Crystal; Space group; System; Method; Maximum first-shell bond length around silver [Å]; Volume change [%]
CuAgCo; Imm2; at 3 gigapascals; PBEsol; 2.641; -1.841